Calculated properties

| Formula | System | Method | Remark | Energy of the pre-reaction complex relative to the gas-phase molecule and the bare glass [eV] |
|---|---|---|---|---|
| a-SiCN:H with 21 at.% H (modeled as Si$_{46}$N$_{32}$C$_{26}$H$_{28}$) | reaction Si-C + HCl → Si-Cl + H-C of one molecule with one Si-C bond, for one 1.94 Å bond picked to give a low-energy transition state, where C bonded to 4 Si (at 85°, 91° and 134° to the bond) is displaced from Si bonded to 2 N and 2 C | rev-vdW-DF2 on r2SCAN+rVV10 geometries | not checked against measurements; the glass is a bond-switching model; this glass's gap and easiest reactions may be those of defects | -0.59 |
| amorphous silicon oxycarbide with 9% C and no H (modelled as Si42C10O64) | reaction Si-O + H2S → Si-SH + H-O of one molecule with one Si-O bond, at one 1.66 Å bond picked as typical, with the attacked Si bonded to 3 O and 1 C, and the leaving O to 2 Si at an angle of 129° to the bond | rev-vdW-DF2 on r2SCAN+rVV10 geometries | not checked against measurements; the glass is a bond-switching model | -0.41 |
| glassy InGaZnO$_4$ | reaction In-O + NH3 → In-NH2 + H-O of one molecule with one In-O bond, at one 2.27 Å bond picked for a low product, with the attacked In bonded to 5 O, and the leaving O to 1 Ga, 2 Zn and 1 In at angles of 90°, 95° and 118° to the bond | rev-vdW-DF2 on r2SCAN+rVV10 geometries | not checked against measurements; a learned potential made the glass; other bonds change too; the search is unsure in glasses with a metal; includes a lasting rearrangement of the glass | 0.03 |
| amorphous sp²-bonded BN | reaction B-N + H2S → B-SH + H-N of one molecule with one B-N bond, at one 1.51 Å bond picked as typical, with the attacked B bonded to 3 N, and the leaving N to 3 B at angles of 102° and 125° to the bond | PBE0-D3(BJ) on r2SCAN+rVV10 geometries | not checked against measurements; the glass is a bond-switching model | -0.20 |
| a-SiOCN (11 at.% H, Si$_{40}$O$_{40}$N$_{18}$C$_{10}$H$_{14}$ supercell) | reaction Si-C + H2S → Si-SH + H-C of one molecule with one Si-C bond, for one typical 1.88 Å Si–C bond, with the attacked Si bonded to 2 O, 1 N and 1 C, and the leaving C to 4 Si at 105°, 111° and 122° to the bond | r2SCAN on r2SCAN+rVV10 geometries | not checked against measurements; the glass is a bond-switching model | -0.10 |
| glassy Si$_2$N$_2$O | reaction Si-O + H2S → Si-SH + H-O of one molecule with one Si-O bond, for one representative 1.64 Å Si–O bond, attacked Si coordinated by 1 O and 3 N, leaving O by 2 Si, Si–O–Si angle 133° | PBE0-D3(BJ) on r2SCAN+rVV10 geometries | not checked against measurements; a learned potential made the glass; other bonds change too | 1.26 |
| glassy GeSe | reaction Ge-Se + H2 → Ge-H + H-Se of one molecule with one Ge-Se bond, scission of one 2.4 Å bond chosen for its low-energy product, with 4 Se around the attacked germanium and 2 Ge subtending 94° at the leaving selenium | r2SCAN on r2SCAN+rVV10 geometries | not checked against measurements; a learned potential made the glass | 0.27 |
| glassy Al$_2$SiO$_5$ | reaction Al-O + H2 → Al-H + H-O of one molecule with one Al-O bond, reaction at one typical 1.87 Å bond, where the attacked Al has 5 O ligands and the departing O binds 4 Al at 84°, 123° and 138° to that bond | PBE0-D3(BJ) on r2SCAN+rVV10 geometries | not checked against measurements; a learned potential made the glass; the search is unsure in glasses with a metal | 0.20 |
| amorphous LaAlO3 | reaction Al-O + CH3OH → Al-OCH3 + H-O of one molecule with one Al-O bond, at one 1.72 Å bond picked for a low transition state, with the attacked Al bonded to 4 O, and the leaving O to 1 Al and 2 La at angles of 103° and 143° to the bond | rev-vdW-DF2 on r2SCAN+rVV10 geometries | not checked against measurements; a learned potential made the glass; other bonds change too; the search is unsure in glasses with a metal | 0.32 |
| amorphous La2Hf2O7 | reaction La-O + NH3 → La-NH2 + H-O of one molecule with one La-O bond, at one 2.43 Å bond picked for a low transition state, with the attacked La bonded to 5 O, and the leaving O to 1 Hf and 2 La at angles of 118° and 129° to the bond | r2SCAN on r2SCAN+rVV10 geometries | not checked against measurements; a learned potential made the glass; other bonds change too; the search is unsure in glasses with a metal | 0.24 |
| organosilicate glass (SiCOH) with CH2 as a quarter of its bridges (modelled as Si32C16O48H32) | reaction Si-C + H2S → Si-SH + H-C of one molecule with one Si-C bond, at one 1.84 Å bond picked as typical, with the attacked Si bonded to 3 O and 1 C, and the leaving C to 2 H and 2 Si at angles of 110°, 110° and 110° to the bond | r2SCAN on r2SCAN+rVV10 geometries | not checked against measurements; the glass is a bond-switching model | -0.24 |
| amorphous SiO$_2$ with one OH group per six Si atoms (Si$_{36}$O$_{75}$H$_6$ model) | reaction Si-OH + HBr → Si-Br + H2O of one molecule with one Si-OH bond, attack at Si with 4 O nearest neighbors, breaking a typical 1.61 Å bond to O, which has 1 H and 1 Si as neighbors and a bond angle of 121° | rev-vdW-DF2 on r2SCAN+rVV10 geometries | not checked against measurements; the glass is a bond-switching model; includes a lasting rearrangement of the glass | -0.39 |